Simulation summary

## monoclinic actinium titanium molybdenum oxide Ac2TiMoO6 (P2_1/c)
r²SCAN+U results
enthalpy of formation: -3.25 eV atom⁻¹